First-principles data

1. Ag₄Ca₄Sr₃ (space group Immm, no. 71): r²SCAN states at the Fermi level 0.72 per eV per atom
2. PdCa₂Si₂ (space group C2/m, no. 12): r²SCAN states at the Fermi level 0.40 per eV per atom